When CuZnS<sub>2</sub> (P3m1, trigonal) is calculated with PBE (remark: without LO-TO splitting), the highest Γ-point phonon frequency is 317 cm-1.